Calculated properties

Task: estimate the r²SCAN result for Ir substituted at the Ta position in non-crystalline Ta2N (averaged over sites) (remark: not checked against measurements; a learned potential made the glass; some hops don't start from their lowest state; only 1 site gave a value; sites were chosen for an easy hop of the host's atom).
Answer: solute–vacancy binding energy for an adjacent Ta vacancy (positive = attraction) 0.88 eV